First-principles data

In the lab, Si3N4 (amorphous) shows a band gap of 5.0 eV (approximate value). When beta-Si3N4 is calculated with DD-RSH-CAM, the calculated band-gap energy is 7.00 eV. We ran WC on Mg2PtCu (space group Fm-3m) and found that its calculated band-gap energy is 0.00 eV. We ran r²SCAN on Ti2HfMo2 (space group R-3m) (at the lattice parameters of Ti2TaMo2) and found that its calculated band-gap energy is 0.00 eV. When Sc2TiTe4 (space group Cmmm) is calculated with HSE12, the calculated band-gap energy is 0.00 eV. We ran evGW0@PBEsol on In2IClBr4 (space group P1) and found that its calculated band-gap energy is 4.09 eV. When YHCl2 (space group P63/mmc) (at the lattice parameters of LaHCl2) is calculated with LDA, the calculated band-gap energy is 3.53 eV. When Ag2HgBr2I2 (space group P1) ((010) biaxial strain, ε = +1.5%) is calculated with HSE, the calculated band-gap energy is 2.30 eV. When MgS (space group P42/mnm) (at the lattice parameters of MgSe) is calculated with HSE, the calculated band-gap energy is 3.83 eV. We ran M06-SX on MgHg3Te4 (space group P-43m) and found that its calculated band-gap energy is 0.88 eV. When Zr6Si2P (space group P-62m) (on the lattice of Zr6Al2P) is calculated with HSE, the calculated band-gap energy is 0.00 eV. When Ga2TeS4 (space group C2/m) is calculated with rVV10, the calculated band-gap energy is 1.14 eV. We ran HISS on Zn3STe2 (space group Imm2) and found that its calculated band-gap energy is 2.44 eV. Experiment gives RhAsS (phase not stated) a band gap of 1.2 eV. We ran WC on RhAsS (space group P213) and found that its calculated band-gap energy is 1.15 eV. We ran M06-SX on HgScAu2Si2 (space group P-6m2) (+4.5% biaxial strain in the (0001) plane, other dimensions held) and found that its calculated band-gap energy is 0.00 eV. We ran HSE on BaB2HfO6 (space group R-3) and found that its calculated band-gap energy is 6.65 eV. When BTe (space group Fmm2) is calculated with vdW-DF3-opt1, the calculated band-gap energy is 1.16 eV.